Simulation summary

## Si7C5Ge2 [R3m], 1 GPa
GFN1-xTB (tight binding) results
average DOS within approximately ±0.4 eV of the Fermi level: 0.291 states/eV per atom

## LaScAl2O6 [P-3m1], +1.5% uniaxial strain parallel to [11-20]
GW (G₀W₀@r2SCAN) results
absorption edge at α = 10 μm⁻¹: 5.927 eV
reflectivity at 589 nm: 9.625 %
589 nm refractive index: 1.900
optical extinction coefficient at a wavelength of 589 nm: 0.000
193 nm refractive index: 2.499
optical extinction coefficient at a wavelength of 193 nm: 0.205

## I2Br [C2], +1% uniaxial strain parallel to [100]
r2SCAN+D3(BJ) results
unit-cell edge length a: 7.089 Å
lattice parameter b: 5.553 Å
cell length c: 12.71 Å
D_calc: 4.538 g cm⁻³
average nearest-neighbour interatomic distance: 2.757 Å
minimum distance from I to its nearest neighbors: 2.713 Å

## Yb4As2O [I4/mmm]
r²SCAN results
electron effective mass m*: 0.21 m₀

## Y3ScO6 [R-3], +4.5% uniaxial strain parallel to [0001]
HSE06 results
volume per atom: 14.3 Å³/atom

## C2H12Ga2N2 [P2_1/c], +0.75% [001]/[010] shear strain
HSE06+D3 results
calculated energy gap: 6.07 eV

## TiZrSnSe6 [P312]
r2SCAN+rVV10 results
arithmetic mean of the Voigt and Reuss shear moduli: 18.50 GPa
VRH Young's modulus: 46.82 GPa
elastic constant C11: 103.4 GPa
elastic constant C12: 35.78 GPa
elastic constant C13: 10.93 GPa
elastic constant C33: 33.38 GPa

## Na2H4InO4Cl [P4/nmm]
AM05 results
calculated energy gap: 3.50 eV

## YZr2Co3 [P4/mmm]
LDA results
remark: doubtful
average DOS within approximately ±0.2 eV of the Fermi level: 1.008 states/eV per atom
largest atomic spin magnetic moment: 0.000 μB

## BaCu2SnGe [I4mm], +1.2% biaxial strain in the (001) plane
r²SCAN results
unit-cell edge length a: 4.554 Å
cell length c: 10.71 Å
D_calc: 6.814 g cm⁻³
average nearest-neighbour interatomic distance: 2.730 Å
minimum distance from Ba to its nearest neighbors: 3.414 Å
maximum first-shell bond length around barium: 3.910 Å

## Cr2NiAg [P4/mmm]
LDA results
bulk modulus B_0: 193 GPa

## Cu2Cr3SbSe8 [R-3m], ferromagnetic alignment
HSE06 results
net magnetic moment μ: 0.62 μB/atom